First-principles data

Crystal; Case; Method; Remark; Nuclear quadrupole coupling constant C_Q of ¹⁷O [MHz]
amorphous InGaZnO4 of low density (4.75 g/cm³); "O atom (bonded to 2 Ga; to 2 Ga and 1 Zn without the defect; 1.91 Å from the defect) at interstitial H (charge +1; as a hydroxyl; nearest metals Ga at 2.5 Å, Ga at 2.7 Å, In at 2.8 Å, Ga at 3.3 Å and Ga at 3.9 Å)"; HSE06 on r²SCAN geometries; "such values missed their lab check; a learned potential made the glass; includes a lasting rearrangement of the glass"; -6.64